Calculations on nitrogen-site arsenic in beta-Si3N4 in P63/m (on the N site with 3 Si neighbours at a mean 1.74 Å, net spin 1 μB at charge -3 and 0 μB at charge -4) with hybrid DFT (HSE06) (remark: it has rearranged away from the named sites; one charge is never the lowest (negative U); an unsure charge correction; such values missed their lab check) yield a relaxation energy in charge state -3, from the equilibrium geometry of charge state -4 of 0.94 eV, a mean number of phonons emitted (Huang–Rhys factor) on relaxing in charge state -3 from the charge -4 geometry of 35, a ħω_eff, charge state q = -3, along the -3/-4 configuration coordinate of 22 meV, a relaxation energy in charge state -4, from the equilibrium geometry of charge state -3 of 0.97 eV, a mean number of phonons emitted (Huang–Rhys factor) on relaxing in charge state -4 from the charge -3 geometry of 31 and a ħω_eff, charge state q = -4, along the -3/-4 configuration coordinate of 26 meV. Calculations on TiCl3* on N/Ti-terminated TiN(100) with detailed balance with unit sticking on rev-vdW-DF2 (remark: this method missed its lab check on binding energies) yield a log10(k_des/s⁻¹) at 200 °C of -16.4, a log10(k_des/s⁻¹) at 300 °C of -10.5 and a log10(k_des/s⁻¹) at 400 °C of -6.3. Calculations on lanthanum-doped ZrO2 in the polar Pca2_1 phase, La on 12.5% of cation sites with compensating V_O on 3.12% of O sites (stress-free, one quasi-random Zr28La4O62 cell) with hybrid DFT (HSE06) (remark: not checked against measurements; the polar phase is strongly distorted) yield a theoretical E_gap (counting any defect levels) of 5.26 eV. With r2SCAN+rVV10, we obtain for the ligand transfer F* + TiCl4 → Cl* + TiFCl3, which hands Cl to a top Al atom (originally bonded to 3 O and 3 F) on fluorinated α-Al2O3(0001) with 15.3 F/nm² (1.37 nm² cell) (remark: a surface atom is also pulled from its site; the product has a lower form) a bond length of the newly formed Cl–Al bond in the product state of 2.06 angstrom. With DFT (r2SCAN), we obtain for cubic Al in Fm-3m (in tension along [111], other stresses relaxed) (remark: past the first instability in r2SCAN) a tensile Cauchy stress σ at a strain of 17.5% of 11.8 GPa, a tensile Cauchy stress σ at a strain of 20% of 12.2 GPa, a tensile Cauchy stress σ at a strain of 22.5% of 12.4 GPa, a tensile Cauchy stress σ at a strain of 25% of 12.3 GPa, a tensile Cauchy stress σ at a strain of 27.5% of 12.2 GPa and a tensile Cauchy stress σ at a strain of 30% of 11.9 GPa. Calculations on the breaking of the silicon-silicon bond in SiH(SiH3)2-SiH3 (a molecular model of silicon) by the OH⁻ ion in water (3 further explicit waters, etchant at 1 mol/L, associative path) with ωB97M-V/SMD//B3LYP-D4 (remark: this method missed its lab check) yield a reactant complex (RC) electronic energy relative to infinitely separated reactants of -20.1 kJ/mol, an electronic energy of the first transition state (Si-O bond formation) relative to the separated reactants of -20.6 kJ/mol, a ΔE_elec of the first intermediate (adduct) vs. separated reactants of -32.9 kJ/mol, an electronic energy of the second transition state (Si–Si bond breaking) with respect to the isolated reactants of 1.4 kJ/mol, an INT2 electronic energy relative to infinitely separated reactants (bond broken, new substituent on the central atom) of -12.4 kJ/mol and an electronic energy of the hydrogen-transfer transition state (TS3) referenced to the infinitely separated reactants of -6.8 kJ/mol. Calculations on multilayer MoS2 with 5 layers in AbA–BcB–CaC–AbA–BcB registry (sites lettered from the bottom, anions in capitals) with DFT (LDA) (remark: not checked against measurements) yield a vdW gap d_vdW between layers 1 and 2 from the bottom (atomic plane to atomic plane) of 2.889 angstrom, a vdW gap d_vdW between layers 2 and 3 from the bottom (atomic plane to atomic plane) of 2.898 angstrom, a vdW gap d_vdW between layers 3 and 4 from the bottom (atomic plane to atomic plane) of 2.898 angstrom and a vdW gap d_vdW between layers 4 and 5 from the bottom (atomic plane to atomic plane) of 2.890 angstrom. With PBEsol on r2SCAN+rVV10 geometries, we obtain for an MFM capacitor at 0 V (ferroelectric: Pca21 Hf0.5Zr0.5O2 (111), both electrodes: V-terminated VN (111)) (6 cation planes thick, ordered alloy, rock-salt VN strained to fit the film, abrupt single-domain model, polarization counted from cubic fluorite) (remark: the same calculation in r2SCAN+rVV10 missed its lab check; the electrode is strained by up to 6.9%; an electrode reconstructed; includes any change in the interface's bonding) an n-type Schottky barrier for P away from the electrode relative to P toward it of 0.09 eV.